DFT results

Task: estimate the PBEsol result for the neutral nitrogen interstitial in Ta₂As₃P [Cm, #8] (36-atom supercell).
Answer: largest displacement magnitude among host-lattice atoms 0.391 Å

Q: What does PBEsol give for the neutral copper interstitial in TiSi₃C₄ [R3m, #160] (32-atom supercell)?
A: The largest displacement magnitude among host-lattice atoms is 0.141 Å.

Task: estimate the PBEsol result for the neutral hydrogen interstitial in O'3-NaNiO₂ [C2/m, #12] (36-atom supercell).
Answer: largest displacement magnitude among host-lattice atoms 0.302 Å

Task: estimate the PBE+D3(BJ) result for the neutral sulfur self-interstitial in Al₂SeS [P6̄m2, #187] (+1.5% biaxial epitaxial strain on (0001) (ordered-phase indexing), 32-atom simulation cell).
Answer: largest displacement magnitude among host-lattice atoms 0.677 Å

Q: What does PBEsol give for a neutral vacancy on the oxygen sublattice (next to 1 Zr) in Pb₂ZrTiO₆ [Pm, #6] (30-atom supercell)?
A: The largest displacement magnitude among host-lattice atoms is 0.646 Å.

Task: estimate the r²SCAN result for the neutral lithium interstitial in Cd₅SSe₄ [Imm2, #44] (30-atom supercell).
Answer: largest displacement magnitude among host-lattice atoms 0.139 Å

Task: estimate the PBEsol result for the neutral nitrogen self-interstitial in Y₃Al₂InN₆ [P31m, #157] (36-atom supercell).
Answer: largest displacement magnitude among host-lattice atoms 0.933 Å

Q: What does PBEsol give for a neutral Ga interstitial in Y3Sc4GaN8 [Pmmm] (32-atom cell)?
A: The largest displacement magnitude among host-lattice atoms is 1.033 Å.

Task: estimate the r²SCAN result for the neutral hydrogen interstitial in Ge₄STe₃ [Cm, #8] (32-atom supercell).
Answer: largest displacement magnitude among host-lattice atoms 0.980 Å

Q: What does PBE give for the neutral hydrogen interstitial in Hg₂TeSe [P4̄m2, #115] (32-atom supercell)?
A: The largest displacement magnitude among host-lattice atoms is 0.794 Å.

Q: What does PBE+D3(BJ) give for the neutral oxygen interstitial in orthorhombic SiSe₂ (36-atom supercell)?
A: The largest displacement magnitude among host-lattice atoms is 0.753 Å.

Task: estimate the PBE result for the neutral lithium interstitial in cubic BaZrO₃ (40-atom supercell).
Answer: largest displacement magnitude among host-lattice atoms 0.346 Å

Task: estimate the PBEsol result for the neutral hydrogen interstitial in Hf₅CN₄ [R3̄m, #166] (30-atom supercell).
Answer: largest displacement magnitude among host-lattice atoms 0.128 Å

Q: What does PBE give for the neutral hydrogen interstitial in GaAlP₂ [P4̄m2, #115] (32-atom supercell)?
A: The largest displacement magnitude among host-lattice atoms is 0.459 Å.

Q: What does PBE+D3(BJ) give for the neutral antimony self-interstitial in BiSb₃Te₆ [Cm, #8] (30-atom supercell)?
A: The largest displacement magnitude among host-lattice atoms is 0.723 Å.

Q: What does PBEsol give for the neutral hydrogen interstitial in ScInN₂ [R3̄m, #166] (biaxial ε_∥ = -2% in (0001) ({111} in cubic indices), 28 atoms/cell)?
A: The largest displacement magnitude among host-lattice atoms is 0.209 Å.

Task: estimate the PBE result for a neutral vacancy on the oxygen sublattice (site 2 of 4) in LaYTa₂O₈ [P2, #3] (24-atom supercell).
Answer: largest displacement magnitude among host-lattice atoms 0.296 Å

Q: What does r²SCAN give for the neutral phosphorus self-interstitial in antifluorite Ir₂P (24-atom supercell)?
A: The largest displacement magnitude among host-lattice atoms is 0.112 Å.

Task: estimate the r²SCAN result for the neutral lithium interstitial in GaAl₅Sb₆ [P3m1, #156] (36-atom supercell).
Answer: largest displacement magnitude among host-lattice atoms 0.114 Å

Q: What does PBEsol give for the neutral hydrogen interstitial in Sn₂Ge₅Si₅ [Pm, #6] (24-atom supercell)?
A: The largest displacement magnitude among host-lattice atoms is 0.558 Å.

Task: estimate the PBE result for a neutral Sn interstitial in SnSi4C5 [P3m1] (30-atom cell).
Answer: largest displacement magnitude among host-lattice atoms 2.005 Å

Q: What does PBE+D3(BJ) give for the neutral selenium self-interstitial in γ-GaSe [R3m, #160] (+2% biaxial strain in the (0001) plane, 64-atom supercell)?
A: The largest displacement magnitude among host-lattice atoms is 1.054 Å.

Q: What does PBE+D3(BJ) give for the neutral sulfur self-interstitial in TiS₂ [P3̄m1, #164] (27-atom supercell)?
A: The largest displacement magnitude among host-lattice atoms is 0.426 Å.

Q: What does PBEsol give for the neutral fluorine interstitial in rutile (TiO₂) (24-atom supercell)?
A: The largest displacement magnitude among host-lattice atoms is 1.689 Å.